DFT results

## Ru3CuNiAl5 (Pm)
r2SCAN results
remark: doubtful
excess enthalpy over a mechanical mixture of P2/m Ru3Ni2Al5 and P2/m Ru3Cu2Al5: -3.140 meV atom⁻¹